r²SCAN+rVV10 run on RhTe2S6 (C2/m) finished: ⟨q_Bader⟩(Rh) = 0.63 e, ⟨q_Bader⟩(Te) = 1.23 e, ⟨q_Bader⟩(S) = -0.52 e
r²SCAN run on Rh2YP (Cmcm) finished: ⟨q_Bader⟩(Y) = 1.79 e, ⟨q_Bader⟩(Rh) = -0.70 e, ⟨q_Bader⟩(P) = -0.40 e
r²SCAN+rVV10 run on UBi2NaS6 (R3) finished: ⟨q_Bader⟩(Na) = 0.86 e, ⟨q_Bader⟩(Bi) = 1.42 e, ⟨q_Bader⟩(U) = 2.18 e, ⟨q_Bader⟩(S) = -0.98 e
r²SCAN run on AlCrVC (P-6m2) finished: ⟨q_Bader⟩(V) = 1.02 e, ⟨q_Bader⟩(Cr) = 0.64 e, ⟨q_Bader⟩(Al) = -0.01 e, ⟨q_Bader⟩(C) = -1.65 e